DFT results

Q: What does PBEsol give for MoPd5 (space group Cmmm)?
A: The elastic Debye temperature is 376.6 K.

Q: What does r2SCAN+D3(BJ) give for h-yttrium indium oxide?
A: The formation energy is -2.91 eV/atom.

Task: estimate the r²SCAN result for a Ti(Sn)^0 center in Ti3Sn (space group Pm-3n, No. 223) (32-atom supercell, Sn-rich conditions).
Answer: formation energy 1.69 eV

Q: What does PBEsol give for the (11-20) surface plane of LaFe (space group R-3m, No. 166) (film thickness 7.9 Å)?
A: The mean distance to the nearest neighbour is 2.436 Å, the distance between the film's outermost nuclei is 6.085 Å and the shortest distance between two atoms is 2.169 Å.

Q: What does r²SCAN give for a V(Se)^0 center (site 2 of 4) in MgZn7S4Se4 (space group P1, No. 1) (32-atom supercell, elemental reference states)?
A: The formation energy is 3.67 eV.

Task: estimate the PET-OMAD-S (machine-learned potential) result for Hg3Zn2SeTe4 (space group Imm2, No. 44).
Answer: bulk modulus 46 GPa

Task: estimate the r²SCAN result for Au8Ga2Sb (space group P-1).
Answer: density of states within about 0.4 eV of the Fermi level 0.286 states/eV per atom

Q: What does PBEsol+DMFT give for K2TiFeO6 (space group P4mm, No. 99)?
A: The largest lasting moment of a d shell in the paramagnet is 2.643 μB and the largest instantaneous moment of a d shell is 2.966 μB.

Task: estimate the rVV10 result for MgSn3O4 (space group C2/m, No. 12).
Answer: lowest optical phonon at the zone centre (negative if imaginary) 61.25 cm⁻¹

Task: estimate the r²SCAN result for the (100) surface plane of BaAu2AgGa (space group I-4m2, No. 119) (film thickness 6.7 Å).
Answer: surface energy 0.74 J/m2

Q: What does vdW-DF3-opt2 give for the (100) surface of RbCuO2 (space group Cmcm) (12.1 Å film) (remark: doubtful: it includes the strain energy of another functional's geometry)?
A: The surface energy is 0.33 J/m2.

Task: estimate the TASK result for Al6AsSb5 (space group Cm, No. 8).
Answer: computed widest gap near the Fermi level 1.966 eV and computed gap between filled and empty levels 1.966 eV